PbSnS3 [C2/m]; HSE; calculated energy gap: 1.40 eV [observed: PbSnS3 (orthorhombic, Pnma): band gap 1.05 eV]
tetragonal Ge₃Si₂C [I-4m2, No. 119], +1% (001) biaxial strain, out-of-plane dimension fixed; HSE (remark: doubtful); calculated energy gap: 0.22 eV
tetragonal intermetallic YRhInGa₄ [P4/mmm, No. 123]; HSE; calculated energy gap: 0.00 eV
monoclinic Pb₂SnSiO₈ [C2/m, No. 12]; B3LYP; calculated energy gap: 1.48 eV